DFT results

When a neutral Ni antisite on the Al site in Ni4Cu3Al [Pmm2] (supercell of 32 atoms) is calculated with PBEsol, the electronic density of states near the Fermi level (within about 0.4 eV) is 0.940 states/eV per atom.

We ran vdW-DF-C09 on Mg4YCu [Cmmm] and found that its electronic density of states near the Fermi level (within about 0.4 eV) is 0.540 states/eV per atom.

When Se substituting for Bi in MgAgBi [P4/nmm] (1 in 8) is calculated with LDA, the electronic density of states near the Fermi level (within about 0.4 eV) is 0.279 states/eV per atom.

When a neutral missing W atom (site 1 of 2) in ordered W0.8Mo0.2Si2 [Immm] (supercell of 30 atoms) is calculated with r2SCAN, the electronic density of states near the Fermi level (within about 0.4 eV) is 0.145 states/eV per atom.

When 6R-TaSe2 is calculated with r²SCAN+SOC, the electronic density of states near the Fermi level (within about 0.4 eV) is 0.522 states/eV per atom.

We ran TM on YbPtGe [Pnma] and found that its electronic density of states near the Fermi level (within about 0.4 eV) is 0.473 states/eV per atom.

We ran HSE06 on Rh4CuAl5 [P4/mmm] and found that its electronic density of states near the Fermi level (within about 0.4 eV) is 0.172 states/eV per atom.

When O substituting for N (site 1 of 3) in Nb3WCN3 [P3m1] (1 in 12) is calculated with r2SCAN, the electronic density of states near the Fermi level (within about 0.4 eV) is 0.093 states/eV per atom.

We ran r2SCAN on YZn6Ga2 [P4/mmm] and found that its electronic density of states near the Fermi level (within about 0.4 eV) is 0.221 states/eV per atom.

We ran r2SCAN on substitutional Pd on the Rh site (site 4 of 4) in W2Rh9Zn [P4/mmm] (doped with 5.56% palladium) and found that its electronic density of states near the Fermi level (within about 0.4 eV) is 0.721 states/eV per atom.

We ran rSCAN on substitutional Cl on the S site (3-fold site) in Chevrel-phase Mo6TlS8 (1 out of 16) and found that its electronic density of states near the Fermi level (within about 0.4 eV) is 0.548 states/eV per atom.

We ran rVV10 on a neutral missing Mo atom in TaMoS3Se [P-3m1] (supercell of 36 atoms) and found that its electronic density of states near the Fermi level (within about 0.4 eV) is 0.403 states/eV per atom.

We ran r2SCAN on substitutional N on the C site (site 5 of 5) in WTi2Si2C5 [R3m] (doped with 20% nitrogen) and found that its electronic density of states near the Fermi level (within about 0.4 eV) is 0.244 states/eV per atom.

We ran r2SCAN on substitutional Sn on the Al site (site 1 of 3) in Sr2MgIn3Al4 [P-4m2] (1 out of 16) and found that its electronic density of states near the Fermi level (within about 0.4 eV) is 0.253 states/eV per atom.

We ran r²SCAN+rVV10 on substitutional Zn on the In site (9-fold site) in La5In3O [Fmmm] (1 out of 12) (remark: doubtful: the average over energy may be far from the value at the Fermi level itself, and can even change the other way) and found that its electronic density of states near the Fermi level (within about 0.4 eV) is 0.835 states/eV per atom.

When Sn2SeSTe2 [Pm] is calculated with HSE06, the electronic density of states near the Fermi level (within about 0.4 eV) is 0.171 states/eV per atom.

When substitutional Co on the Si site in Hf5Si3 [P6_3/mcm] (1 out of 12) is calculated with r2SCAN, the electronic density of states near the Fermi level (within about 0.4 eV) is 0.554 states/eV per atom.

When CaNi4Ga8 [C2/m] is calculated with PBEsol, the electronic density of states near the Fermi level (within about 0.4 eV) is 0.367 states/eV per atom.

We ran HSE12s on Ta substituting for Ca (site 2 of 2) in CaPd3Si2 [Imm2] (1 in 6) and found that its electronic density of states near the Fermi level (within about 0.4 eV) is 0.342 states/eV per atom.

We ran r2SCAN on substitutional Zr on the Hf site in HfFe2Al [P4/mmm] (doped with 25% zirconium) (remark: doubtful: the run may have ended in a false, metastable or unconverged electronic or spin state) and found that its electronic density of states near the Fermi level (within about 0.4 eV) is 0.681 states/eV per atom, its spin polarization around the Fermi energy is -64.24 %, its net magnetic moment of the simulation cell (spin only) is 3.69 μ_B and its maximum spin magnetic moment on a single atom is 0.626 μ_B.

When substitutional Zr on the In site in CsCl-type RhIn (doped with 3.7% zirconium) is calculated with r2SCAN, the electronic density of states near the Fermi level (within about 0.4 eV) is 0.496 states/eV per atom.

When Sr2CuO3 [Immm] is calculated with WC, the electronic density of states near the Fermi level (within about 0.4 eV) is 0.126 states/eV per atom.

When a neutral native Y interstitial in CaYSc2Se4 [P2/m] (supercell of 32 atoms) is calculated with AM05, the electronic density of states near the Fermi level (within about 0.4 eV) is 0.549 states/eV per atom.

When Pt5SSe8Te [P3m1] is calculated with r²SCAN+D3(BJ), the electronic density of states near the Fermi level (within about 0.4 eV) is 0.246 states/eV per atom.

We ran HSE06 on TiSnSb [Fddd] and found that its electronic density of states near the Fermi level (within about 0.4 eV) is 0.418 states/eV per atom.

When substitutional Ir on the Ti site in C11b Ti2Pd (1 out of 18) is calculated with PBEsol, the electronic density of states near the Fermi level (within about 0.4 eV) is 0.868 states/eV per atom.

When Nb3Ru5B2 [P4/mbm] is calculated with HSE06, the electronic density of states near the Fermi level (within about 0.4 eV) is 0.147 states/eV per atom.

We ran LDA on MgRh4Se8 [F-43m] and found that its electronic density of states near the Fermi level (within about 0.4 eV) is 0.638 states/eV per atom.

When a neutral Pd antisite on the Pt site in Sc2PtPd [Fm-3m] (supercell of 32 atoms) is calculated with r2SCAN, the electronic density of states near the Fermi level (within about 0.4 eV) is 0.609 states/eV per atom.

We ran PBEsol on a neutral La antisite on the Ag site in La2AgSi [P2_1/m] (supercell of 32 atoms) and found that its electronic density of states near the Fermi level (within about 0.4 eV) is 0.993 states/eV per atom.

When substitutional Sn on the As site in Cu3AsS4 [P-43m] (1 out of 4) is calculated with PBEsol, the electronic density of states near the Fermi level (within about 0.4 eV) is 0.394 states/eV per atom.

When Ni2SnSb [Pbcm] is calculated with r2SCAN, the electronic density of states near the Fermi level (within about 0.4 eV) is 0.471 states/eV per atom.